Calculated properties

Task: estimate the rev-vdW-DF2 result for the reaction Cu(CH3)* → Cu* + CH3* on Al-terminated θ-CuAl2(001) (remark: the saddle has no imaginary mode on a rigid slab).
Answer: breaking Cu-C bond distance at the TS 2.60 Å and ZPE correction to the forward barrier 0.00 eV